Cu1 F3 (#12), isolated sheet, 2 layers | HSE06+D3 | mean nearest-neighbour (NN) spacing: 1.895 angstrom | thickness between the outermost atoms: 6.671 angstrom | average spacing between adjacent layers: 4.632 angstrom
Cu6 Pt5 Zn1 (#71), (001) face, 5.7 Å film | DFT (r2SCAN) | mean nearest-neighbour (NN) spacing: 2.584 angstrom | slab thickness d between the centres of the outermost atoms: 3.745 angstrom | min. internuclear distance: 2.562 angstrom
Ir1 Rh1 Ta1 (#194), (10-10) face, 7.6 Å film | DFT (r2SCAN) | mean nearest-neighbour (NN) spacing: 2.500 angstrom | slab thickness d between the centres of the outermost atoms: 6.195 angstrom | min. internuclear distance: 2.386 angstrom
Co3Si2 (P-3m1), (10-10) surface, 9.7 Å film | DFT (PBEsol) | mean nearest-neighbour (NN) spacing: 2.226 angstrom | slab thickness d between the centres of the outermost atoms: 8.563 angstrom | min. internuclear distance: 2.154 angstrom
InAu2Sb (P-6m2), (11-20) surface, 4.3 Å film | DFT (r2SCAN) | mean nearest-neighbour (NN) spacing: 2.748 angstrom | slab thickness d between the centres of the outermost atoms: 3.254 angstrom | min. internuclear distance: 2.718 angstrom
In3 Zr5 (#69), (110) face, 12.7 Å film | DFT (r2SCAN) | mean nearest-neighbour (NN) spacing: 3.055 angstrom | slab thickness d between the centres of the outermost atoms: 10.50 angstrom | min. internuclear distance: 2.992 angstrom
Cd1 Ge1 S4 Tl2 (#121), (100) face, 3.8 Å film | hybrid DFT (HSE06) | mean nearest-neighbour (NN) spacing: 2.533 angstrom | slab thickness d between the centres of the outermost atoms: 2.297 angstrom | min. internuclear distance: 2.241 angstrom
Ni2 V3 (#139), (110) face, 5.3 Å film | DFT (r2SCAN) | mean nearest-neighbour (NN) spacing: 2.449 angstrom | slab thickness d between the centres of the outermost atoms: 3.446 angstrom | min. internuclear distance: 2.442 angstrom
Bi1 In2 Ir1 O8 (#65), (010) face, 6.9 Å film | hybrid DFT (HSE06) (remark: not the ground state) | mean nearest-neighbour (NN) spacing: 2.009 angstrom | slab thickness d between the centres of the outermost atoms: 6.250 angstrom | min. internuclear distance: 1.893 angstrom
C2 Cr2 Mo1 Nb1 (#99), (110) face, 6.5 Å film | DFT (r2SCAN) | mean nearest-neighbour (NN) spacing: 2.009 angstrom | slab thickness d between the centres of the outermost atoms: 4.681 angstrom | min. internuclear distance: 1.934 angstrom
HfPdAgAl (F-43m), (110) surface, 11.4 Å film | DFT (r2SCAN) | mean nearest-neighbour (NN) spacing: 2.644 angstrom | slab thickness d between the centres of the outermost atoms: 10.43 angstrom | min. internuclear distance: 2.532 angstrom
MgSiO3 post-perovskite (Cmcm), (110) surface, 5.2 Å film | hybrid DFT (HSE06) | mean nearest-neighbour (NN) spacing: 1.750 angstrom | slab thickness d between the centres of the outermost atoms: 4.282 angstrom | min. internuclear distance: 1.644 angstrom